Computed values

| compound | space group | functional | bulk modulus [GPa] | experiment |
|---|---|---|---|---|
| NdSbO4 | P21/c | DFT (r2SCAN) | 157 | - |
| CaO2 | #64 | DFT (r2SCAN) | 96 | - |
| Tm6Zn23 | #225 | DFT (r2SCAN) | 90 | - |
| LaPO4 | P21/c | DFT (r2SCAN) | 116 | bulk modulus = 99 GPa (monazite) |